Formula	Symmetry	System	Theory	Result	measured
Ca15Zn4BeO20	P1	-	r2SCANh	formation energy per atom -2.80 eV per atom	-
MoPt3	I4/mmm	elements: metals	r2SCAN	formation energy of the most stable exchange antisite pair 0.55 eV	-
Si39C41	P-4m2	-	HSE06	volume per atom 10.2 Å³/atom	-
potassium thiogallate (KGaS2)	I-42d	-	r2SCAN+rVV10	modulus of rigidity 16 GPa; Young's modulus (Y) 41 GPa	-
MoO3	P21212	-	r2SCAN	formation energy per atom -2.06 eV per atom	MoO3 (molybdite, Pnma): formation enthalpy -745.2 kJ/mol, or -1.931 eV/atom (298 K)
cobalt monophosphide (CoP)	P21/c	-	r2SCAN	ρ_calc 6.35 g/cc; E_coh 4.50 eV per atom; N(EF) 0.335 per eV per atom	CoP (MnP type, Pnma): density 6.24 g/cm³
Be6BPO4N4	P-42m	-	r2SCAN+rVV10	hole polaron level above the VBM 0.96 eV; self-trapping energy for holes 0.28 eV	-
Lu2CuAl	P4/mmm	(102) surface	r2SCAN	vacuum work function 3.63 eV	-
Ru2PtAl4	I4/mmm	-	r2SCAN	ρ_calc 8.76 g/cc; decomposition energy (negative if stable) 18 meV/atom; E_coh 5.55 eV per atom; N(EF) 0.15 per eV per atom	-
Mg2TeSe	I-42d	-	r2SCAN	volume per atom 29.8 Å³/atom	-
PbCdI4	I41/a	(123) surface	r2SCAN+rVV10	E_surf 0.23 J/m²	-
Ta3Mo2Bi2	I4/mmm	-	r2SCAN	modulus of rigidity 31 GPa; Young's modulus (Y) 81 GPa	-
Mg3Tl2Sn3As8	P-42m	-	r2SCAN+rVV10	ρ_calc 5.31 g/cc; E_coh 3.07 eV per atom	-
Na2(BH4)Cl	I41/a	-	r2SCAN+rVV10	volume per atom 11.8 Å³/atom	-
PbNi2Re2TeO14	P3	-	r2SCAN+U+rVV10	decomposition energy (negative if stable) 74 meV/atom	-
Pd2SbAs2P	Pca21	-	r2SCAN	ρ_calc 7.43 g/cc; decomposition energy (negative if stable) 77 meV/atom; E_coh 3.62 eV per atom; N(EF) 0.20 per eV per atom	-